| formula | symmetry | theory | n_max − n_min | refr. index |
|---|---|---|---|---|
| monoclinic dinickel diphosphate (Ni2P2O7) | C2/m, No. 12 | HSE06, on the structure from r2SCAN+U, of the electrons alone, at long wavelengths | 0.026 | 1.762 |